DFT results

the aqueous acid–base equilibrium [NbO(C₃H₂O₄)(OH)(H₂O)₂] ⇌ H⁺ + [NbO(C₃H₂O₄)(OH)₂(H₂O)]⁻ (ligand, in any protonation state: malonate) was studied in ωB97M-V/SMD//B3LYP-D4 with 12 explicit outer waters (remark: this method missed its lab check; the method's mean absolute error on like measurements is 1.6 log units), where its acidity constant pK_a at 25 °C equals 0.6 and its standard reaction Gibbs energy at 25 °C equals 3.3 kJ mol⁻¹.
the aqueous equilibrium C6H9NO6 ⇌ C6H8NO6⁻ + H⁺ (ligand, in any protonation state: nitrilotriacetate) was studied in PBE0-D3(BJ)/SMD//B3LYP-D4 with 12 explicit outer waters (remark: the method's mean absolute error on like measurements is 1.6 log units; a structure keeps a stray imaginary mode), where its acidity constant pK_a at 25 °C equals 0.8.
Within r²SCAN-D4/SMD//B3LYP-D4 with no outer waters and a literature proton hydration energy, the conversion of [Hf(C₂H₅NO₂)(OH)₄(H₂O)] to [Hf(C₂H₄NO₂)(OH)₄]⁻ in water by H⁺ dissociation coupled with H₂O elimination (ligand, in any protonation state: glycinate) (remark: the same calculation in ωB97M-V/SMD missed its lab check; the method's mean absolute error on like measurements is 4.0 log units) is found to have an acidity constant pK_a at 25 °C of 5.9.
Within ωB97M-V/SMD//B3LYP-D4 with 12 explicit outer waters plus a DLPNO-CCSD(T) correction found without them, the ionic dissociation of C₆H₆O in liquid H2O yielding C₆H₅O⁻ + H⁺ (ligand, in any protonation state: phenolate) (remark: the method's mean absolute error on like measurements is 1.0 log units) is found to have an acidity constant pK_a at 25 °C of 9.2.
Within r²SCAN-D4/SMD//B3LYP-D4 with no outer waters and a literature proton hydration energy, the aqueous equilibrium [Ce(H2O)9]⁴⁺ ⇌ [Ce(OH)(H2O)7]³⁺ + H2O + H⁺ (remark: the same calculation in ωB97M-V/SMD missed its lab check; the method's mean absolute error on like measurements is 4.0 log units) is found to have an acidity constant pK_a at 25 °C of -9.8.
[Ga(OH)₂(H₂O)₄]⁺ = [Ga(OH)₃(H₂O)₂] + H₂O + H⁺ (aqueous) was studied in ωB97M-V/C-PCM//B3LYP-D4 with no outer waters and a literature proton hydration energy (remark: the same calculation in ωB97M-V/SMD missed its lab check), where its acidity constant pK_a at 25 °C equals -1.2.
H⁺ release from aqueous [MgCl(H₂O)₅]⁺ to form dissolved [MgCl(OH)(H₂O)₄] was studied in LC-ωPBE-D3(BJ)/SMD//B3LYP-D4 with no outer waters and a literature proton hydration energy (remark: the same calculation in ωB97M-V/SMD missed its lab check; the method's mean absolute error on like measurements is 4.1 log units), where its acidity constant pK_a at 25 °C equals 15.2.
the aqueous equilibrium [Fe(C2H6O7P2)(OH)(H2O)3] ⇌ [Fe(C2H5O7P2)(OH)(H2O)3]⁻ + H⁺ (ligand, in any protonation state: 1-hydroxyethane-1,1-diphosphonate) was studied in r²SCAN-D4/SMD//B3LYP-D4 with 12 explicit outer waters (remark: the same calculation in ωB97M-V/SMD missed its lab check; the method's mean absolute error on like measurements is 2.6 log units), where its acidity constant pK_a at 25 °C equals 1.2.
Within r²SCAN-D4/SMD//B3LYP-D4 with no outer waters and a literature proton hydration energy, the reaction [PdCl₃(H₂O)]⁻(aq) ⇌ [PdCl₃(OH)]²⁻(aq) + H⁺(aq) (remark: the same calculation in ωB97M-V/SMD missed its lab check; the method's mean absolute error on like measurements is 4.0 log units) is found to have an acidity constant pK_a at 25 °C of 10.7.
the aqueous equilibrium [SbCl2(OH)(H2O)] ⇌ [SbCl2(OH)2]⁻ + H⁺ was studied in LC-ωPBE-D3(BJ)/SMD//B3LYP-D4 with no outer waters and a literature proton hydration energy (remark: the same calculation in ωB97M-V/SMD missed its lab check; the method's mean absolute error on like measurements is 4.1 log units), where its acidity constant pK_a at 25 °C equals 3.1.
[Co(NH₃)(H₂O)₅]³⁺(aq) ⇌ [Co(NH₃)(OH)(H₂O)₄]²⁺(aq) + H⁺(aq) was studied in ωB97M-V/SMD//B3LYP-D4 with 12 explicit outer waters (remark: this method missed its lab check; the method's mean absolute error on like measurements is 1.6 log units), where its acidity constant pK_a at 25 °C equals 3.0 and its standard reaction Gibbs energy at 25 °C equals 17.3 kJ mol⁻¹.
the acid dissociation C₆H₁₄NO₄⁺ ⇌ C₆H₁₃NO₄ + H⁺ in water (ligand, in any protonation state: bicinate) was studied in PBE0-D3(BJ)/SMD//B3LYP-D4 with 12 explicit outer waters (remark: the method's mean absolute error on like measurements is 1.6 log units), where its acidity constant pK_a at 25 °C equals -1.6.
the aqueous acid–base equilibrium [BF₂(OH)(H₂O)] ⇌ H⁺ + [BF₂(OH)₂]⁻ was studied in r²SCAN-D4/SMD//B3LYP-D4 with 12 explicit outer waters (remark: the same calculation in ωB97M-V/SMD missed its lab check; the method's mean absolute error on like measurements is 2.6 log units), where its acidity constant pK_a at 25 °C equals 2.1.
[Ru(C₆H₅O₂)(H₂O)₄]2+ = [Ru(C₆H₄O₂)(H₂O)₄]+ + H+ (aqueous) (ligand, in any protonation state: catecholate) was studied in LC-ωPBE-D3(BJ)/SMD//B3LYP-D4 with no outer waters and a literature proton hydration energy (remark: the same calculation in ωB97M-V/SMD missed its lab check; the method's mean absolute error on like measurements is 4.1 log units), where its acidity constant pK_a at 25 °C equals -0.6.
Within r²SCAN-D4/SMD//B3LYP-D4 with no outer waters and a literature proton hydration energy, H⁺ release from aqueous [Al(OH)₂(H₂O)₃]⁺ to form dissolved [Al(OH)₃(H₂O)₂] (remark: the same calculation in ωB97M-V/SMD missed its lab check; the method's mean absolute error on like measurements is 4.0 log units) is found to have an acidity constant pK_a at 25 °C of 2.2.
Within PBE0-D3(BJ)/SMD//B3LYP-D4 with no outer waters and a literature proton hydration energy, the aqueous equilibrium C2H6NO2⁺ ⇌ C2H5NO2 + H⁺ (ligand, in any protonation state: glycinate) (remark: the same calculation in ωB97M-V/SMD missed its lab check; the method's mean absolute error on like measurements is 3.8 log units) is found to have an acidity constant pK_a at 25 °C of 3.4.